Computed values

interstitial O near the interfaces of the Hf0.5Zr0.5O2/SiO2/Si(001) structure (0.6 Å into Si from interface 1, upper Si(001)/SiO2 interface, 2 Si bonds at q = 0, 2 Si bonds at q = -2) was studied in TASK (remark: one site in one model; shallow levels aren't counted; its rebonding leaves an atom further out short of a bond; the defect moves or rebonds away from this site; its depth differs with its charge), where its stable charge with the Fermi level at the VBM of Si equals 0.00 e and its stable charge with the Fermi level at the CBM of Si equals -2 e.